First-principles data

At the r2SCAN+rVV10 level, the reaction H2(g) + C2H5* → H* + C2H6(g) (exchange with a surface group; the molecule's H atom bonds to the surface group's C atom, and the rest of the molecule stays on the surface) at a surface In atom on otherwise adsorbate-free InN(101̄0) surface (H on an adjacent N, 1.61 nm² surface cell) shows a H-C distance at the transition state (a bond that the reaction forms) of 1.48 Å, a H-H distance at the transition state (a bond that the reaction breaks) of 0.99 Å, a In-C distance at the transition state (a bond that the reaction breaks) of 2.36 Å and a lower bound on the transition state's imaginary frequency of 997 cm-1.

At the r2SCAN+rVV10 level, the reaction Zn-O-H* + LaCp3 → Zn-O-La(C5H5)2* + CpH (next cycle's ligand exchange; following O-H* + ZnMe2 → O-ZnMe* + CH4 and then O-ZnMe* + H2O → O-Zn(OH)* + CH4; the grafted Zn is bonded to one O and one OH of the surface) on (101) face of α-cristobalite (SiO₂) bearing 4.9 single silanols (≡Si–OH) per square nanometre (cell area 1.63 nm²) (remark: other bonds change too) shows a H-C distance at the transition state (a bond that the reaction forms) of 1.35 Å, a La-O distance at the transition state (a bond that the reaction forms) of 2.90 Å, a O-H distance at the transition state (a bond that the reaction breaks) of 1.28 Å, a La-C distance at the transition state (a bond that the reaction breaks, shortest of 5) of 2.94 Å, a La-C distance at the transition state (a bond that the reaction breaks, longest of 5) of 3.15 Å and a lower bound on the transition state's imaginary frequency of 922 cm-1.

According to r2SCAN+rVV10, the reaction O-H* + (O)2GaEt* → (O)3Ga* + C2H6 (later ligand exchange; following O-H* + GaEt3 → O-GaEt2* + C2H6 and then O-H* + O-GaEt2* → (O)2GaEt* + C2H6; the grafted Ga is bonded to two O and one OH of the surface) on hydroxylated α-Al2O3(0001), with 15.3 bridging OH per nm² (1.37 nm² cell) has a H-C distance at the transition state (a bond that the reaction forms) of 1.41 Å, a O-H distance at the transition state (a bond that the reaction breaks) of 1.28 Å, a Ga-C distance at the transition state (a bond that the reaction breaks) of 2.19 Å and a lower bound on the transition state's imaginary frequency of 1385 cm-1.